First-principles data

compound	symmetry	case	theory	result
VPd2Au	#139	-	DFT-LDA	bulk modulus 222 GPa
NiHf2GeTe5	#160	-	r2SCAN+rVV10	volume 28 Å³ per atom
B20 CoSi	P213	(210) surface, no spin	DFT (r2SCAN)	surface energy 2.3 J/m²
MnFe6	#187	(0001) face	DFT (r2SCAN)	surface energy 2.1 J/m²
ZnPtS2	R-3	-	r2SCAN+rVV10	volume 18 Å³ per atom
CaCu3Ge2V2O12	#201	-	DFT (r2SCAN)	largest atomic moment 0.77 μB; magnetisation 0.00 T; lead of parallel spins over the best other order -46 meV per magnetic atom
tetragonal LiYO2	I41/amd	(100) surface	DFT (r2SCAN)	surface energy 0.9 J/m²
Al3SbO6	P-31m	-	r2SCAN+rVV10	formation energy -2.6 eV per atom